First-principles data

Task: estimate the r²SCAN result for GdLaO₂ (#12).
Answer: density of states within about 0.4 eV of the Fermi level 0.331 states/eV per atom, spin polarisation near the Fermi level 3.91 % and largest spin moment on one atom 6.925 μB

Q: What does r2SCAN+rVV10 give for Al₄AsS₃ (#139)?
A: The density of states within about 0.4 eV of the Fermi level is 0.301 states/eV per atom.